tungsten cluster (n = 4) on a bare TiN(100) substrate (lowest-energy 2D structure, lying flat) was studied in r2SCAN+rVV10, where its minimum intra-cluster W-W bond length equals 2.45 Å, its shortest interatomic distance to N in the surface equals 1.97 Å, its Bader net charge on the supported cluster (positive = electron-deficient) equals 0.26 e, its cluster-projected net spin moment, Hirshfeld scheme equals 3.0 μ_B and its cluster–support adhesion energy, E_adh (gas-phase cluster fixed in the adsorbed geometry as reference, positive for binding) equals 10.71 eV.
W_4 on bare Si(100)-p(2×2) with tilted (buckled) dimers (lowest in energy among the heaped or upright isomers) was studied in r2SCAN+rVV10 (remark: an atom lies within the surface), where its minimum intra-cluster W-W bond length equals 2.39 Å, its shortest interatomic distance to Si in the surface equals 2.43 Å, its cluster-projected net spin moment, Hirshfeld scheme equals 0.0 μ_B and its cluster–support adhesion energy, E_adh (gas-phase cluster fixed in the adsorbed geometry as reference, positive for binding) equals 12.70 eV.
a 6-atom W cluster on α-cristobalite SiO2(101) with 4.9 Cl per nm² (lowest heaped or upright form) was studied in r2SCAN+rVV10, where its minimum intra-cluster W-W bond length equals 2.31 Å, its shortest interatomic distance to Cl in the surface equals 2.57 Å, its Bader net charge on the supported cluster (positive = electron-deficient) equals 0.17 e, its cluster-projected net spin moment, Hirshfeld scheme equals 0.0 μ_B and its cluster–support adhesion energy, E_adh (gas-phase cluster fixed in the adsorbed geometry as reference, positive for binding) equals 1.94 eV.
tungsten cluster (n = 6) on a bare alpha-phase MoO3(010) substrate (lowest-energy 2D structure, lying flat) was studied in r2SCAN+rVV10 (remark: the flat form may be barely stable, or a saddle; the flat form isn't level), where its minimum intra-cluster W-W bond length equals 2.53 Å, its shortest interatomic distance to O in the surface equals 1.87 Å, its Bader net charge on the supported cluster (positive = electron-deficient) equals 6.31 e, its cluster-projected net spin moment, Hirshfeld scheme equals 0.6 μ_B and its cluster–support adhesion energy, E_adh (gas-phase cluster fixed in the adsorbed geometry as reference, positive for binding) equals 20.77 eV.
Within r2SCAN+rVV10, W4/Pt(111) (lowest-energy 2D structure, lying flat) (remark: the program warned about an electronic state) is found to have a minimum intra-cluster W-W bond length of 2.43 Å, a shortest interatomic distance to Pt in the surface of 2.51 Å, a Bader net charge on the supported cluster (positive = electron-deficient) of 2.31 e, a cluster-projected net spin moment, Hirshfeld scheme of 0.6 μ_B and a cluster–support adhesion energy, E_adh (gas-phase cluster fixed in the adsorbed geometry as reference, positive for binding) of 14.86 eV.
a 5-atom W cluster on bare distorted cubic TaN(100) (lowest in energy among the heaped or upright isomers) was studied in DFT (PBEsol) (remark: a soft, vacancy-free slab, unlike the real crystal), where its minimum intra-cluster W-W bond length equals 2.51 Å, its shortest interatomic distance to N in the surface equals 2.03 Å, its Bader net charge on the supported cluster (positive = electron-deficient) equals 0.49 e, its cluster-projected net spin moment, Hirshfeld scheme equals 0.0 μ_B and its cluster–support adhesion energy, E_adh (gas-phase cluster fixed in the adsorbed geometry as reference, positive for binding) equals 13.53 eV.
W3/Rh(111) (lowest-energy 2D structure, lying flat) was studied in DFT (PBEsol), where its minimum intra-cluster W-W bond length equals 2.49 Å, its shortest interatomic distance to Rh in the surface equals 2.47 Å, its Bader net charge on the supported cluster (positive = electron-deficient) equals 1.37 e, its cluster-projected net spin moment, Hirshfeld scheme equals 0.0 μ_B and its cluster–support adhesion energy, E_adh (gas-phase cluster fixed in the adsorbed geometry as reference, positive for binding) equals 12.89 eV.
Within r2SCAN+rVV10, W_4 on single-layer MoS2 (lowest in energy among the heaped or upright isomers) is found to have a minimum intra-cluster W-W bond length of 2.26 Å, a shortest interatomic distance to S in the surface of 2.29 Å, a Bader net charge on the supported cluster (positive = electron-deficient) of 1.62 e, a cluster-projected net spin moment, Hirshfeld scheme of 0.0 μ_B and a cluster–support adhesion energy, E_adh (gas-phase cluster fixed in the adsorbed geometry as reference, positive for binding) of 5.90 eV.
a 4-atom W cluster on β-Si3N4(10-10) with 4.5 NH2 and 4.5 NH per nm² (lowest flat-lying form) was studied in r2SCAN+rVV10 (remark: the flat form isn't level), where its minimum intra-cluster W-W bond length equals 2.29 Å, its shortest interatomic distance to N in the surface equals 2.26 Å, its Bader net charge on the supported cluster (positive = electron-deficient) equals 0.14 e, its cluster-projected net spin moment, Hirshfeld scheme equals 0.1 μ_B and its cluster–support adhesion energy, E_adh (gas-phase cluster fixed in the adsorbed geometry as reference, positive for binding) equals 4.23 eV.
Within r2SCAN+rVV10, a 6-atom W cluster on Cu(111) (lowest heaped or upright form) is found to have a minimum intra-cluster W-W bond length of 2.43 Å, a shortest interatomic distance to Cu in the surface of 2.51 Å, a Bader net charge on the supported cluster (positive = electron-deficient) of 1.15 e, a cluster-projected net spin moment, Hirshfeld scheme of 0.0 μ_B and a cluster–support adhesion energy, E_adh (gas-phase cluster fixed in the adsorbed geometry as reference, positive for binding) of 12.78 eV.